SnSi4C3Ge2 [P3m1, no. 156], (11-20) slab, 6.9 Å thick layer
functional: PW91
remark: doubtful
D(E) averaged from about 0.2 eV below to about 0.2 eV above EF: 0.156 states/eV per atom

Mo2W3 [Fmmm, no. 69], (010) slab, 6.7 Å thick layer
functional: optB88-vdW
D(E) averaged from about 0.2 eV below to about 0.2 eV above EF: 0.888 states/eV per atom

Ti2SiGe [Cmmm, no. 65], (010) slab, 8.6 Å thick layer
functional: GGA-PBE
D(E) averaged from about 0.2 eV below to about 0.2 eV above EF: 0.744 states/eV per atom

Ni, film, in (11-20) orientation,, with a thickness of about 8 Å
functional: GGA-PBE
D(E) averaged from about 0.2 eV below to about 0.2 eV above EF: 1.688 states/eV per atom
spin polarization around the Fermi energy: -81.75 %
maximum local spin moment: 0.771 μ_B

2H-LaBr2, 2D form, 2 layers thick
functional: PBE+D3(BJ)
D(E) averaged from about 0.2 eV below to about 0.2 eV above EF: 1.476 states/eV per atom

NbHfCN [R3m, no. 160], (11-20) slab, 6.3 Å thick layer
functional: GGA-PBE
D(E) averaged from about 0.2 eV below to about 0.2 eV above EF: 0.422 states/eV per atom

Sc2SeTe2 [R-3m, no. 166], 2D form, 2 layers thick
functional: LDA
D(E) averaged from about 0.2 eV below to about 0.2 eV above EF: 0.128 states/eV per atom

Nb2CN [R-3m, no. 166], (11-20) slab, 4.7 Å thick layer
functional: r²SCAN
D(E) averaged from about 0.2 eV below to about 0.2 eV above EF: 0.565 states/eV per atom

Rh3Te4 [C2/m, no. 12], (001) slab, 5.9 Å thick layer
functional: AM05
D(E) averaged from about 0.2 eV below to about 0.2 eV above EF: 0.876 states/eV per atom

NbSeTe [P63mc, no. 186], 2D form, 2 layers thick
functional: LDA
D(E) averaged from about 0.2 eV below to about 0.2 eV above EF: 1.031 states/eV per atom

Ni5Ba2Ge4 [C2/m, no. 12], (100) slab, 10.8 Å thick layer
functional: GGA-PBEsol
remark: doubtful
D(E) averaged from about 0.2 eV below to about 0.2 eV above EF: 0.531 states/eV per atom

AgAu, film, in (11-20) orientation,, parent-cubic {110} orientation, thickness of about 9 Å, with replacement of the outermost silver by lithium
functional: GGA-PBEsol
D(E) averaged from about 0.2 eV below to about 0.2 eV above EF: 0.327 states/eV per atom

MoTaAs2I2 [Cm, no. 8]
functional: PBE+D3(BJ)
remark: doubtful
D(E) averaged from about 0.2 eV below to about 0.2 eV above EF: 0.384 states/eV per atom

Ru, (10-10) film, about 12 Å thick, with Fe for the outermost Ru
functional: GGA-PBE
D(E) averaged from about 0.2 eV below to about 0.2 eV above EF: 1.175 states/eV per atom
spin polarization around the Fermi energy: -14.12 %
maximum local spin moment: 2.629 μ_B

ZnCu [R-3m, no. 166], (10-10) slab, 3.8 Å thick layer
functional: WC
remark: doubtful
D(E) averaged from about 0.2 eV below to about 0.2 eV above EF: 0.342 states/eV per atom

MnCrB8 [C2/m, no. 12], (100) slab, 10.8 Å thick layer
functional: BLYP
D(E) averaged from about 0.2 eV below to about 0.2 eV above EF: 0.211 states/eV per atom

CdSiSeTe2 [R3m, no. 160], 2D form, 2 layers thick
functional: LDA
D(E) averaged from about 0.2 eV below to about 0.2 eV above EF: 0.360 states/eV per atom

GaCuOS [P3m1, no. 156], (11-20) slab, 6.9 Å thick layer
functional: GGA-PBEsol
remark: doubtful
D(E) averaged from about 0.2 eV below to about 0.2 eV above EF: 0.218 states/eV per atom

SnCuAg2 [Pmn21, no. 31], (100) slab, 4.6 Å thick layer
functional: GGA-PBEsol
D(E) averaged from about 0.2 eV below to about 0.2 eV above EF: 0.491 states/eV per atom

Al2GaSrAs [P3m1, no. 156]
functional: GGA-PBEsol
D(E) averaged from about 0.2 eV below to about 0.2 eV above EF: 0.270 states/eV per atom

TiHfN2 [P4/mmm, no. 123], (110) slab, 4.4 Å thick layer
functional: GGA-PBEsol
D(E) averaged from about 0.2 eV below to about 0.2 eV above EF: 0.535 states/eV per atom

TiRuO4 [P-421m], (100) surface, 7.0 Å film
functional: GGA-PBE
D(E) averaged from about 0.2 eV below to about 0.2 eV above EF: 0.783 states/eV per atom

Cu3Au-type MnPt3, (111) slab, 9.1 Å thick layer
functional: GGA-PBE
D(E) averaged from about 0.2 eV below to about 0.2 eV above EF: 1.014 states/eV per atom
spin polarization around the Fermi energy: 0.39 %
maximum local spin moment: 3.973 μ_B

Al3NiRu [I4mm, no. 107]
functional: GGA-PBE
D(E) averaged from about 0.2 eV below to about 0.2 eV above EF: 0.310 states/eV per atom

CdAg2 [Immm, no. 71], (110) slab, 9.8 Å thick layer
functional: GGA-PBE
D(E) averaged from about 0.2 eV below to about 0.2 eV above EF: 0.346 states/eV per atom

ReMoS4 [Pm, no. 6], 2D form, 1L nanosheet
functional: LDA
D(E) averaged from about 0.2 eV below to about 0.2 eV above EF: 0.519 states/eV per atom

Pt3Pa [P63/mmc, no. 194]
functional: r²SCAN+SOC
D(E) averaged from about 0.2 eV below to about 0.2 eV above EF: 0.444 states/eV per atom

Ni3S2 [R32]
functional: GGA-PBE
D(E) averaged from about 0.2 eV below to about 0.2 eV above EF: 0.426 states/eV per atom

CeLaTeI2 [R3m]
functional: LDA
D(E) averaged from about 0.2 eV below to about 0.2 eV above EF: 1.974 states/eV per atom
spin polarization around the Fermi energy: 72.62 %
maximum local spin moment: 0.999 μ_B

MoRu3 [P63/mmc], (0001) surface, 6.4 Å film
functional: r²SCAN
D(E) averaged from about 0.2 eV below to about 0.2 eV above EF: 1.137 states/eV per atom

1T-TiLiS2, (10-10) slab, 11.7 Å thick layer
functional: GGA-PBE
D(E) averaged from about 0.2 eV below to about 0.2 eV above EF: 0.366 states/eV per atom

Heusler GaPd2Li [Fm-3m, no. 225], (110) slab, 10.5 Å thick layer
functional: LDA
D(E) averaged from about 0.2 eV below to about 0.2 eV above EF: 0.354 states/eV per atom